Q: What does r2SCAN+U+rVV10 give for the cesium thallium chromium iodide Cs2TlCrI6 (#225)?
A: The largest spin moment within a sphere is 3.27 μB.